compound	symmetry	case	theory	ΔE vs. the undeformed cell [meV/atom]	mean in-plane stress (negative in compression) [GPa]
Cu2LaSrGe12	I4/mmm, #139	+0.5% (100) biaxial strain	PET-OMat-S (machine-learned potential)	0.089	0.155